Simulation summary

At the rev-vdW-DF2 level, NH<sub>2</sub>* on Al/Ru-terminated RuAl(110) (slab cell with a surface area of 1.01 nm²) shows a work function (7.9 per nm²) of 2.78 eV, a mean Bader charge per adsorbate (7.9 per nm²) of -0.53 e, a work function (9.9 per nm²) of 2.51 eV, a mean Bader charge per adsorbate (9.9 per nm²) of -0.56 e, a work function (11.8 per nm²) of 2.49 eV and a mean Bader charge per adsorbate (11.8 per nm²) of -0.58 e.

At the PBEsol on HSE06 geometries level, a Ti–O defect pair (Ti<sub>Hf</sub>–O<sub>i</sub>) in o-hafnium oxide (space group Pca2<sub>1</sub>) (charge +1, spin 1/2, about C1 symmetry, nucleus: O with 1 O at 1.31 Å, 1 Ti at 2.16 Å and 1 Hf at 2.22 Å, part of the defect and with the most spin) (remark: this charge is never the stable one; the electron may be partly the host's own) shows an isotropic ¹⁷O hyperfine coupling a of -18.9 MHz, an axial ¹⁷O hyperfine coupling b (A∥ = a + 2b) of -72.5 MHz and a net spin on the atom (in its Voronoi cell) of 0.415 electrons.

According to PBEsol on HSE06 geometries, Cr substituting for Al in corundum (alumina) (charge -2, spin 5/2, about C3 symmetry, nucleus: Al with 6 O at 1.78 to 2.02 Å, 3.01 Å from the atom with the most spin, mean of 3 alike) has a quadrupole coupling eQVzz/h of ²⁷Al of -5.78 MHz and a net spin on the atom (in its Voronoi cell) of 0.011 electrons.

At the DFT (PBEsol) level, a single Cu adatom on monolayer WS2 under 1.5% of biaxial tension (remark: the same calculation in r2SCAN+rVV10 missed its lab check on barriers) shows a hopping diffusion barrier in the easiest direction of 0.294 eV.

At the HSE06 on r²SCAN geometries level, cubic BN (F-43m) with Si on 6.25% of the N sites (5.3×10²¹ cm⁻³) (periodic array of neutral dopants, at the undoped r2SCAN lattice, site symmetry -43m, no spin-orbit coupling) (remark: not checked against measurements; another form is close in energy, and other methods may prefer it; its carriers are neither clearly free nor bound; the valence band edge is ill-defined) shows a calculated mean energy of the lowest majority-spin impurity band in the gap (above the valence band edge) of 1.21 eV, a calculated bottom of the lowest majority-spin impurity band in the gap (above the valence band edge) of 0.90 eV, a calculated top of the lowest majority-spin impurity band in the gap (above the valence band edge) of 1.90 eV, a filling of the lowest majority-spin impurity band in the gap of 100 %, a share on Si of the lowest majority-spin impurity band in the gap of 27 % and a share on Si's neighbors of the lowest majority-spin impurity band in the gap of 34 %.

At the LDA + Landauer transport level, Mn substituting for Cu at the Σ5 (310)[001] symmetric tilt grain boundary in θ-CuAl2 (1.1 solute atoms per nm²) (remark: the same calculation in r2SCAN missed its lab check on pure metals' clean boundaries; may include another fault beside the boundary; the solute hardly binds there; the solute's site lies off the boundary plane; the functionals differ widely on the added resistance; what a magnetic solute adds depends strongly on the functional; the functionals differ on the solute's moment; may not be converged) shows a specific resistance added to the clean boundary's of 0.188 fΩ m², a specific resistance of 0.620 fΩ m², a mean electron reflection probability of 37.5 % and a Landauer conductance per area of 0.6049 ×10¹⁵ S/m².

At the RPBE//rev-vdW-DF2 level, the reaction cyclo[C(CHC)CCCHCH]* → cyclo[CCCCHCH]* + CHC* on Ru(10-15) precovered with 8.9 O per nm² (slab cell with a surface area of 1.35 nm²) (remark: not checked against measurements; the layer rearranges into a higher form than its reference, and a lower one may exist; the search may have missed a lower arrangement of the layer) shows a reaction energy (each species adsorbed separately) of 0.60 eV.

According to DFT (r2SCAN), O at the fcc Ir Σ5 (310)[001] symmetric tilt GB (areal solute density 1/0.94 nm⁻²) (remark: not checked against measurements) has a free-surface segregation energy from a substitutional site in bulk Ir (negative if bound) (solute left where the cleavage finds it) of -4.12 eV.

At the r²SCAN+rVV10 level, the band of the wag of BH2 bonded to two Ge (one mode per cell) at the reacting site after the step BH3(g) → BH2* + H* (at the two atoms of one dimer (bare Ge and bare Ge)) on germanium (001) (clean, 2x1 reconstruction) (2.6 nm² per periodic cell) (remark: not checked against measurements; other bonds also changed, which the equation doesn't show; the product may have lower forms) shows an infrared intensity (per cell, field normal to the surface) of 0.8 km/mol.

At the HSE06 on r²SCAN geometries level, an O atom (bonded to 2 Ga and 1 Zn; 2.40 Å from the defect) at an O vacancy holding one H (charge -1; as H on metal; the missing O was bonded to 3 Ga and 1 Zn; nearest metals Ga at 1.6 Å, Ga at 1.7 Å, Ga at 2.3 Å, Zn at 2.6 Å and Ga at 3.4 Å) in amorphous Ga-Zn mixed oxide with a molar Ga-to-Zn ratio of 5:1 (remark: such values missed their lab check; a learned potential made the glass; metals trap two of the electrons) shows a quadrupole coupling C_Q of ¹⁷O of 4.93 MHz.

According to PBEsol ΔSCF on r²SCAN+rVV10 geometries, a Cl atom (bonded to W, and to Al of the surface; Cl-W 2.72 Å, Cl-surface Al 2.27 Å) of intact adsorbed WOCl4 on bare NiAl(110) surface (θ = 1.08 nm⁻²) (remark: its lab check passed, but had no case like this; partly dissociated, with a bond stretched by over 18%) has a core-level Cl 2p3/2 binding energy (from the Fermi level, calibrated to one measured line) of 198.44 eV.

According to transition-state theory on r²SCAN+rVV10, a single Mo adatom at an A step (with a square microfacet) of Zn(0001) (remark: this method missed its lab check on barriers; the adatom is metastable, as it's lower once it enters or rearranges the surface; the adatom is partly embedded, or the surface buckles under it; probably depends on the cell's size; functionals disagree on its spin; the prefactor is assumed, and may be tenfold off) has a rate per path of hopping along the step's foot (25 °C) of 46000 s⁻¹, a rate per path of hopping along the step's foot (100 °C) of 2.5e+06 s⁻¹, a rate per path of hopping along the step's foot (250 °C) of 2.5e+08 s⁻¹ and a rate per path of hopping along the step's foot (400 °C) of 3.5e+09 s⁻¹.

According to rev-vdW-DF2//r²SCAN+rVV10, a neutral Se atom on P's site in H-passivated GaP(001) with a 2×2 reconstruction (every dimer bearing a single H, lateral cell area of 1.18 nm²) (remark: r2SCAN+rVV10 missed its lab check; includes a rearrangement of the surface) has a segregation energy from the ninth atomic layer to the top atomic layer (a covered site) (negative if favourable) of -0.40 eV and a segregation energy from the ninth atomic layer to the top atomic layer (a threefold site next to one anion) (negative if favourable) of -1.02 eV.

According to DFT (r2SCAN), an As vacancy near the interface of Al2O3 on In0.5Ga0.5As(110) (3.1 Å into the In0.5Ga0.5As from interface 1, the upper (110) face of In0.5Ga0.5As against Al2O3, at a site bonded to 2 Ga + 2 In) (remark: one site in one model; one charge is only metastable; the same calculation in HSE06 missed its lab check) has a transition level above valence band of In0.5Ga0.5As (+3/+2) of -0.26 eV.

At the HSE06 on r²SCAN geometries level, an O atom (bonded to 2 In and 2 Zn; 3.05 Å from the defect) (the lower in coupling of 2 such) at an O vacancy holding one H (charge -1; as H on metal; the missing O was bonded to 1 In, 1 Ga and 2 Zn; nearest metals Ga at 1.9 Å, Zn at 2.1 Å, In at 2.4 Å, Zn at 2.6 Å and In at 3.3 Å) in amorphous 1:1:4 indium-gallium-zinc oxide (remark: such values missed their lab check; a learned potential made the glass; it may ionize in a larger cell; metals trap two of the electrons, and in HSE06 such forms are almost never as stable as charge +1) shows a quadrupole coupling C_Q of ¹⁷O of 1.88 MHz.

At the HISS level, oxygen vacancy in 2:1:2 amorphous In-Ga-Zn oxide (In:Ga:Zn cation ratio) (remark: a learned potential made the glass; not checked against measurements) shows a standard deviation over samples of the transition level (+2/0, between each charge's most stable site) of 0.19 eV.

According to r²SCAN+rVV10, initially bare Si(111), with adatoms and rest atoms (2×2), after adsorbing 2.0 HBr per nm² (1.53 nm² cell) (remark: a rebuilt layer, which a real surface needn't reach) has a mean Bader charge before the modification (surface Si bonded to 1 Br of the added atoms) of 0.13 e, a mean Bader charge after the modification (surface Si bonded to 1 Br of the added atoms) of 0.69 e, a mean length of the intact back bonds to Si before the modification (surface Si bonded to 1 Br of the added atoms) of 2.458 Å and a mean length of the intact back bonds to Si after the modification (surface Si bonded to 1 Br of the added atoms) of 2.474 Å.

At the ωB97M-V/SMD//B3LYP-D4 level, the aqueous cleavage of the Si-N bond of Si(OSi(OH)3)(OH)2-NHSiH3 (a cluster model of nitride with silica on it) by two HF (1 M pre-complexed etchant, +3 explicit H2O, associative route) (remark: this method missed its lab check; ωB97M-V's Si-N barriers are far below those from measured etch rates) shows a Gibbs energy barrier at 25 °C (largest rise from the reactants or any minimum reached first) of 29.8 kJ/mol and a log10 of the Eyring rate per bond in s⁻¹ (25 °C, 1 mol/L of preassociated etchant) of 7.6.

According to LAK on r²SCAN geometries, an O atom (bonded to 1 In, 1 Ga and 1 Zn; 2.31 Å from the defect) at interstitial H (charge +1; as a hydroxyl; nearest metals In at 2.6 Å, In at 2.7 Å, In at 2.7 Å, Zn at 2.9 Å and Ga at 2.9 Å) in amorphous 5:1:6 indium-gallium-zinc oxide (remark: such values missed their lab check; a learned potential made the glass; includes a lasting rearrangement of the glass) has a quadrupole coupling C_Q of ¹⁷O of 3.88 MHz.

According to HISS, near-interfacial C-site Si in the Al<sub>2</sub>O<sub>3</sub>/4H-SiC(0001) system (0.5 Å into the 4H-SiC from interface 2, the C face, (000-1), of 4H-SiC against Al2O3, at a site bonded to 1 O + 3 Si, Fermi level at the VBM of 4H-SiC, against Si and graphite) (remark: one site in one model; involves a charge that breaks a bond of the interface's own; not checked against measurements) has a formation energy (charge -2) of 4.79 eV.

At the LAK on r²SCAN geometries level, an O atom (bonded to 1 In and 2 Ga; 3.58 Å from the defect) at an O vacancy holding two H (charge +2; as one H on metal and a hydroxyl; the missing O was bonded to 1 In, 1 Ga and 2 Zn; nearest metals Zn at 1.9 Å, Zn at 2.0 Å, Ga at 2.2 Å, In at 2.4 Å and Ga at 3.5 Å) in amorphous 1:4:1 indium-gallium-zinc oxide (remark: such values missed their lab check; a learned potential made the glass; the structure isn't a minimum in HSE06) shows a quadrupole coupling C_Q of ¹⁷O of 4.77 MHz.

According to ωB97M-V/C-PCM//B3LYP-D4, HF attack on a SiH<sub>2</sub>(GeH<sub>3</sub>)-GeH<sub>3</sub> cluster representing SiGe with Si–Ge bond rupture in aqueous medium (4 additional explicit H₂O, etchant at 1 mol L⁻¹, associative reaction path) (remark: this method missed its lab check; a structure keeps a stray imaginary mode) has a Gibbs energy of the second intermediate relative to the separated reactants (with the bond broken and a new group on the center, 25 °C) of 106.1 kJ/mol.

According to transition-state theory with Eckart tunneling on r²SCAN-D4//ωB97X-D3(BJ), the gas-phase abstraction Ru(CH3)Cp(CO)2 + CH3 → Ru(CH2)Cp(CO)2 + CH4 (remark: not checked against measurements) has a log10 of the rate constant in cm³ molecule⁻¹ s⁻¹ (100 °C, high-pressure limit) of -16.8, a log10 of the rate constant in cm³ molecule⁻¹ s⁻¹ (200 °C, high-pressure limit) of -16.2, a log10 of the rate constant in cm³ molecule⁻¹ s⁻¹ (300 °C, high-pressure limit) of -15.7 and a log10 of the rate constant in cm³ molecule⁻¹ s⁻¹ (400 °C, high-pressure limit) of -15.3.

At the DFT (PBEsol) level, C transport along the coincidence interface of Rh(111) with TaN(0001) of WC type, Ta-terminated (16:13 coincidence cell, rotation angle 13.9°, TaN strained by 1.5% and 1.5%) (remark: the same calculation in r2SCAN missed its lab check; an idealized interface) shows a migration barrier of the interstitial C (along [-101]) of 2.21 eV and a migration barrier of the interstitial C (along [1-21]) of 2.21 eV.